Calculated properties

When a neutral Al atom on Si's site in Cl-covered Si(001)-2×1 (2.36 nm² cell) is calculated with r²SCAN+rVV10, the average Al–host bond length for Al in the sixth atomic layer is 2.42 Å, the mean length of the Al atom's bonds to the host (in the ninth atomic layer) is 2.42 Å and the mean length of the Al atom's bonds to the host (in the top atomic layer, without that site's Cl) is 2.42 Å.